orthorhombic GaS4Sc6 [Cmcm] by GGA-PBEsol -> density 3.88 g/cm³, states at Fermi level 0.57 per eV per atom
Li2BaSnS4 [I-42m] by r²SCAN+rVV10 -> density 3.51 g/cm³, energy above competing phases -35 meV/atom, cohesive energy 4.12 eV/atom [experiment: density = 3.52 g/cm³ (tetragonal, calculated from X-ray cell)]
cubic AlCo4Zr [F-43m] by r²SCAN -> density 7.52 g/cm³, energy above competing phases 79 meV/atom, cohesive energy 4.96 eV/atom, states at Fermi level 1.18 per eV per atom
Pb15ZnTe16 [Im-3m] by HSEsol -> density 8.27 g/cm³, energy above competing phases 36 meV/atom
orthorhombic Cu3O7Sr2Y [Pmmm] by r²SCAN+rVV10 -> density 5.89 g/cm³, energy above competing phases 18 meV/atom, cohesive energy 5.26 eV/atom, states at Fermi level 0.18 per eV per atom
YbAlB4 [Pbam] by r²SCAN -> density 6.80 g/cm³, energy above competing phases -19 meV/atom, cohesive energy 5.57 eV/atom, states at Fermi level 0.31 per eV per atom
tetragonal AgInTe2 [P-4m2] by r²SCAN+rVV10 -> density 5.93 g/cm³, energy above competing phases 9 meV/atom, cohesive energy 3.00 eV/atom [experiment: AgInTe2 (I-42d): cohesive energy = 2.68 eV per atom (mass spectrometry); AgInTe2 (chalcopyrite, I-42d): density = 6.12 g/cm³ (X-ray)]
orthorhombic Co4Gd3Ge4 [Immm] by r²SCAN -> density 8.65 g/cm³, energy above competing phases 44 meV/atom, cohesive energy 4.76 eV/atom, states at Fermi level 0.34 per eV per atom
orthorhombic Ag3Au3Li [Cmmm] by r²SCAN -> density 13.03 g/cm³, energy above competing phases 9 meV/atom, cohesive energy 3.13 eV/atom, states at Fermi level 0.25 per eV per atom
orthorhombic IrZnZr [Cmcm] by r²SCAN -> density 11.32 g/cm³, energy above competing phases -118 meV/atom, cohesive energy 5.56 eV/atom, states at Fermi level 0.36 per eV per atom
tetragonal InNaSe2 [I-42d] by r²SCAN+rVV10 -> density 4.18 g/cm³, energy above competing phases 41 meV/atom, cohesive energy 3.27 eV/atom
B2 MoW by r²SCAN -> density 14.74 g/cm³, energy above competing phases -5 meV/atom, cohesive energy 6.81 eV/atom, states at Fermi level 0.45 per eV per atom
monoclinic Ba7NiO48Ta16 [C2], nonmagnetic calculation by B3LYP -> density 6.78 g/cm³
orthorhombic CdO3Zn2 [Cmc2_1] by r²SCAN -> density 6.15 g/cm³, energy above competing phases 25 meV/atom, cohesive energy 3.57 eV/atom
cubic Ba8Ca8Mo7O48Sr8Te [F-43m] by r²SCAN -> density 5.32 g/cm³, energy above competing phases 35 meV/atom, cohesive energy 5.67 eV/atom
Cu32O [Pm-3m], no spin by r²SCAN -> density 9.02 g/cm³, cohesive energy 3.86 eV/atom, states at Fermi level 0.286 per eV per atom
orthorhombic Mg16O17 [Pmmm], nonmagnetic calculation by r²SCAN -> density 3.53 g/cm³, cohesive energy 5.09 eV/atom
monoclinic AuBa2Zn3 [Cm] by r²SCAN -> density 7.13 g/cm³, energy above competing phases 63 meV/atom, cohesive energy 2.34 eV/atom, states at Fermi level 0.76 per eV per atom
orthorhombic Cl2O8Ti3Y2 [Pbcn] by r²SCAN -> density 4.19 g/cm³, energy above competing phases 15 meV/atom, cohesive energy 6.55 eV/atom
orthorhombic Dy3InSe2 [Immm] by r²SCAN+rVV10 -> density 8.34 g/cm³, energy above competing phases 8 meV/atom, states at Fermi level 0.20 per eV per atom
SiO2 [I-42d] by r²SCAN -> density 2.24 g/cm³, energy above competing phases 6 meV/atom, cohesive energy 6.44 eV/atom [experiment: SiO2 (hexagonal): density = 2650 kg/m³ (298 K); SiO2 (α-quartz, P3121): cohesive energy = 1857 kJ/mol (298 K, atomisation enthalpy at 25 °C)]
rhombohedral Cl6K4Mg [R-3c] by r²SCAN -> density 2.13 g/cm³, energy above competing phases -6 meV/atom, cohesive energy 3.41 eV/atom
IrPS [P213] by r²SCAN+rVV10 -> density 9.38 g/cm³, energy above competing phases 14 meV/atom, cohesive energy 5.62 eV/atom [experiment: IrPS (pyrite type): density = 9.4 g/cm³ (298 K, X-ray density)]
orthorhombic BiF3 [Pnma] by r²SCAN -> density 7.94 g/cm³, cohesive energy 3.84 eV/atom [experiment: BiF3 (cubic, Fm-3m): density = 8.3 g/cm³ (298 K); BiF3 (phase not stated): cohesive energy = 3.47 eV per atom (heats of formation)]